{"compound": "Hf3Pd4Bi2Sb2", "space_group": "Fmm2", "system": "neutral Hf interstitial, 33-atom cell", "method": "DFT-r2SCAN", "largest shift of a host atom [Å]": 0.170}
{"compound": "Hf4Zr4CN7", "space_group": "Cm", "system": "neutral O interstitial, 48-atom cell", "method": "DFT-r2SCAN", "largest shift of a host atom [Å]": 0.306}
{"compound": "trigonal Pd2SnSe3", "space_group": "P-3, No. 147", "system": "neutral neon interstitial, calculated in a cell of 36 atoms", "method": "DFT-r2SCAN", "largest shift of a host atom [Å]": 0.145}
{"compound": "monoclinic GaB5P6", "space_group": "Cm, No. 8", "system": "neutral boron-on-phosphorus antisite defect (site 2 of 6), calculated in a cell of 24 atoms", "method": "DFT-r2SCAN", "largest shift of a host atom [Å]": 0.343}
{"compound": "tetragonal Ag12CuIn3", "space_group": "P4/mmm, No. 123", "system": "neutral oxygen interstitial, calculated in a cell of 32 atoms", "method": "DFT-r2SCAN", "largest shift of a host atom [Å]": 0.289}
{"compound": "trigonal CoAl5", "space_group": "P3m1, No. 156", "system": "neutral nitrogen interstitial, calculated in a cell of 48 atoms", "method": "DFT-r2SCAN", "largest shift of a host atom [Å]": 0.093}
{"compound": "orthorhombic BiVO4", "space_group": "Pnna, No. 52", "system": "neutral oxygen vacancy (3-fold site), calculated in a cell of 48 atoms", "method": "DFT-HSE06", "largest shift of a host atom [Å]": 0.482}
{"compound": "cubic TiIrAl3", "space_group": "Pm-3m, No. 221", "system": "neutral hydrogen interstitial, calculated in a cell of 30 atoms", "method": "DFT-r2SCAN", "largest shift of a host atom [Å]": 0.033}
{"compound": "trigonal ordered Cd0.875Zn0.125Se0.625Te0.375", "space_group": "P3m1, No. 156", "system": "neutral oxygen interstitial, calculated in a cell of 48 atoms", "method": "DFT-HSE06", "largest shift of a host atom [Å]": 0.618}
{"compound": "trigonal Ta2V2CN3", "space_group": "P3m1, No. 156", "system": "neutral hydrogen interstitial, calculated in a cell of 32 atoms", "method": "DFT-r2SCAN", "largest shift of a host atom [Å]": 0.143}
{"compound": "tetragonal ordered CdSe0.8Te0.2", "space_group": "I-4, No. 82", "system": "neutral native tellurium interstitial, calculated in a cell of 30 atoms", "method": "DFT-r2SCAN", "largest shift of a host atom [Å]": 1.439}
{"compound": "trigonal CdHgZnS3", "space_group": "P3m1, No. 156", "system": "neutral fluorine interstitial, calculated in a cell of 24 atoms", "method": "DFT-r2SCAN", "largest shift of a host atom [Å]": 0.125}
{"compound": "monoclinic SbSe", "space_group": "C2/m, No. 12", "system": "neutral native selenium interstitial, calculated in a cell of 36 atoms", "method": "r2SCAN+D3(BJ)", "remark": "doubtful: the result may have an error that comes from the set-up or the analysis", "largest shift of a host atom [Å]": 1.975}
{"compound": "trigonal Zr6CoSe2", "space_group": "P31m, No. 157", "system": "neutral hydrogen interstitial, calculated in a cell of 27 atoms", "method": "DFT-PBEsol", "largest shift of a host atom [Å]": 0.042}
{"compound": "monoclinic MgPb3SnS5", "space_group": "Cm, No. 8", "system": "neutral native magnesium interstitial, calculated in a cell of 30 atoms", "method": "DFT-HSE06", "largest shift of a host atom [Å]": 1.845}
{"compound": "tetragonal SrPdZnGe2", "space_group": "I-4m2, No. 119", "system": "neutral native strontium interstitial, calculated in a cell of 25 atoms", "method": "DFT-r2SCAN", "largest shift of a host atom [Å]": 2.874}
{"compound": "MgCu5", "space_group": "R32", "system": "neutral H interstitial, 24-atom cell", "method": "DFT-r2SCAN", "largest shift of a host atom [Å]": 0.108}
{"compound": "Co2Al2Ge", "space_group": "P-3m1", "system": "neutral Co interstitial, 30-atom cell", "method": "DFT-r2SCAN", "largest shift of a host atom [Å]": 0.131}
{"compound": "cubic Mo3Ni2N", "space_group": "P4_132, No. 213", "system": "neutral hydrogen interstitial, calculated in a cell of 24 atoms", "method": "DFT-r2SCAN", "largest shift of a host atom [Å]": 0.096}
{"compound": "HfRh3Ge2", "space_group": "P63/mmc", "system": "neutral Rh interstitial, 36-atom cell", "method": "DFT-r2SCAN", "largest shift of a host atom [Å]": 0.409}
{"compound": "monoclinic Ga5AlN3P3", "space_group": "Cm, No. 8", "system": "neutral hydrogen interstitial, calculated in a cell of 36 atoms", "method": "DFT-r2SCAN", "largest shift of a host atom [Å]": 0.111}
{"compound": "Bi5SbTe9", "space_group": "P3m1", "system": "neutral Sb interstitial, 45-atom cell", "method": "r2SCAN+D3(BJ)", "largest shift of a host atom [Å]": 0.461}
{"compound": "RuBr3", "space_group": "P63/mcm", "system": "neutral Br interstitial, 24-atom cell", "method": "r2SCAN+rVV10", "largest shift of a host atom [Å]": 1.766}
{"compound": "trigonal RbFeS2O8", "space_group": "P-3, No. 147", "system": "neutral native iron interstitial, calculated in a cell of 36 atoms", "method": "DFT-r2SCAN", "remark": "not the ground state", "largest shift of a host atom [Å]": 0.417}